| formula | space group | case | theory | remark | WF [eV] |
|---|---|---|---|---|---|
| TiS2 | #164 | sheet, number of layers: 2 | LDA | - | 6.07 |
| PbSnSe2Te | #160 | sheet, layer count 1 | PBE | doubtful | 5.90 |
| ZrTaCN(11-20) surface | #160 | 6.4 Å thick | PBE | - | 3.48 |
| ZrNbN2(11-20) surface | #187 | 4.6 Å thick | r2SCAN | - | 3.79 |